We ran BEEF-vdW on the Zr2PdSe6(100) surface [C2/m] (9.9 Å film) and found that its electron affinity χ is 5.1 eV.

We ran r²SCAN on the (001) surface of GaTaO4 [C2/m] (19.1 Å film) and found that its electron affinity χ is 3.1 eV.

When the CaBiS2Cl(100) surface [C2/m] (13.2 Å film) is calculated with r²SCAN, the electron affinity χ is 4.1 eV.

We ran r²SCAN on the (010) surface of InGa2AlO6 [C2/c] (9.0 Å film) and found that its electron affinity χ is 5.1 eV.